crystal, system, theory, remark, ¹¹⁵In nuclear quadrupole coupling constant (C_Q) [MHz]
"InGaZnO4 (amorphous, quench rate = 3 K/ps)", "In atom (bonded to 6 O; 3.83 Å from the defect) at interstitial H (charge -1; as H on metal; nearest metals In at 1.8 Å, Ga at 1.9 Å, Ga at 2.5 Å, Ga at 2.8 Å and In at 3.8 Å)", LAK on r2SCAN geometries, "such values missed their lab check, which had only other elements; a learned potential made the glass; usually not the lowest form at this charge; includes a lasting rearrangement of the glass", 192
amorphous oxide with a metal composition of In:Ga:Zn = 4:2:3, "In atom (bonded to 6 O; to 5 O without the defect; 2.75 Å from the defect) at interstitial H (charge -1; as a hydroxyl; nearest metals Zn at 2.5 Å, In at 2.7 Å, In at 2.7 Å, In at 2.9 Å and Ga at 3.1 Å)", HSE06 on r2SCAN geometries, "such values missed their lab check, which had only other elements; a learned potential made the glass; it may ionize in a larger cell; metals trap two of the electrons, and in HSE06 such forms are almost never as stable as charge +1", 205
a-In2O3, "In atom (bonded to 6 O at 2.07 to 2.33 Å), pristine, quenched model 4", HSE06 on r2SCAN geometries, "such values missed their lab check, which had only other elements; a learned potential made the glass", -215
amorphous indium-gallium oxide (1:1 In:Ga), "In atom (bonded to 6 O; 3.28 Å from the defect) at interstitial H (charge -1; as H on metal; nearest metals Ga at 1.7 Å, In at 2.0 Å, Ga at 2.7 Å, In at 3.3 Å and In at 3.3 Å)", HSE06 on r2SCAN geometries, "such values missed their lab check, which had only other elements; a learned potential made the glass; usually not the lowest form at this charge; the sign means little, as η is near 1", 199